Simulation summary

- clean Si(100)-p(2×2) with buckled dimers, band of the Mo-Cl stretch of Cl bonded to Mo (mixed with the motion of the slab's own bonds; one mode per cell) at the reacting site after the step MoO2Cl2 → MoO2Cl* + Cl*, 1.2 nm² cell: r2SCAN+rVV10 (remark: the product may have lower forms) average interatomic distance in the bonds that stretch 2.288 Å, Cartesian interatomic force constant along the bond 13.1 eV/Å²
- amorphous SiO₂ with a surface OH density of 4.1 nm⁻², band of the Si-O stretch of OH bonded to Si (mixed with the motion of the slab's own bonds; bend of OH bonded to Si; one mode per cell) at the reacting site after the step O-H* + O-SiCl3* → (O)2SiCl2* + HCl (earlier: SiCl4 binds at O-H and loses Cl as HCl), 1.5 nm² cell: r2SCAN+rVV10 (remark: one small patch, and a learned potential made the glass; the product may have lower forms) average interatomic distance in the bonds that stretch 1.600 Å, Cartesian interatomic force constant along the bond 31.3 eV/Å², fraction of the band's vibrational character from the assigned motion 49 %
- amorphous HfO₂ with a surface OH density of 6.7 nm⁻², band of the O-H stretch of OH bonded to two Hf (the 2nd highest in wavenumber of 3 such; 2 modes per cell), 1.2 nm² cell: GGA-PBEsol (remark: one small patch, and a learned potential made the glass) average interatomic distance in the bonds that stretch 0.972 Å
- bare AlN(10-10), band of the Mo-Cl stretch of Cl bonded to Mo (mixed with the motion of the slab's own bonds; one mode per cell) at the reacting site after the step MoO2Cl2 → MoO2Cl* + Cl*, 0.9 nm² cell: r2SCAN+rVV10 (remark: the product may have lower forms) average interatomic distance in the bonds that stretch 2.277 Å, Cartesian interatomic force constant along the bond 14.5 eV/Å²
- otherwise hydrogen-covered germanium (110) face, band of the symmetric Ge-H stretch of GeH3 bonded to Ge (one mode per cell) at the reacting site after the step GeH4(g) → GeH3* + H* (at two bonded surface atoms (bare Ge and bare Ge)), 1.4 nm² cell: r2SCAN+rVV10 (remark: the product may have lower forms) average interatomic distance in the bonds that stretch 1.532 Å, Cartesian interatomic force constant along the bond 15.6 eV/Å²
- bare (0001) surface of α-Al₂O₃, band of the antisymmetric C-H stretch of CH3 bonded to Si (the higher in wavenumber of 2 such; 3 modes per cell) at the reacting site after the step SiMe3(NMe2) → SiMe3* + NMe2*, 1.4 nm² cell: r2SCAN+rVV10 (remark: the product may have lower forms) average interatomic distance in the bonds that stretch 1.089 Å, Cartesian interatomic force constant along the bond 31.2 eV/Å²
- (0001) surface of β-Si₃N₄ bearing 6.0 NH₂ and 6.0 NH per square nanometer, band of the C-C stretch of CH bonded to two C and Hf (mixed with the bend of CH bonded to two C and Hf; the 2nd highest in wavenumber of 3 such; 6 modes per cell) at the reacting site after the step N-H* + Hf(MeCp)2Me(OMe) → N-Hf(MeCp)2(OMe)* + CH4, 1.5 nm² cell: GGA-PBEsol (remark: the product may have lower forms) average interatomic distance in the bonds that stretch 1.417 Å
- clean Si0.25Ge0.75(001)-2×1, band of the symmetric Ge-H stretch of GeH3 bonded to Si (one mode per cell) at the reacting site after the step GeH4(g) → GeH3* + H* (at the two atoms of one dimer (bare Si and bare Si)), 2.5 nm² cell: rev-vdW-DF2 (remark: the product may have lower forms) average interatomic distance in the bonds that stretch 1.545 Å
- zincblende ZnS(110) surface with one H₂S adsorbed per surface Zn atom and 1/3 of the molecules dissociated to SH + H, band of the S-H stretch of SH2 bonded to Zn (the 5th highest in wavenumber of 6 such; one mode per cell), 1.2 nm² cell: rev-vdW-DF2 average interatomic distance in the bonds that stretch 1.390 Å
- hydroxylated monoclinic ZrO₂(1̄11) (bridging OH density 4.5 nm⁻²), band of the symmetric C-H stretch of CH3 bonded to Si (3 modes per cell) at the reacting site after the step O-H* + SiMe3(NMe2) → O-SiMe3* + HNMe2, 1.3 nm² cell: GGA-PBEsol (remark: the product may have lower forms) average interatomic distance in the bonds that stretch 1.105 Å
- clean AlAs(110), band of the As-H stretch of AsH bonded to three Al (one mode per cell) at the reacting site after the step AsH2C(CH3)3(g) → AsHC(CH3)3* + H* (at two bonded surface atoms (bare Al and bare As)), 1.4 nm² cell: GGA-PBEsol (remark: the product may have lower forms) average interatomic distance in the bonds that stretch 1.522 Å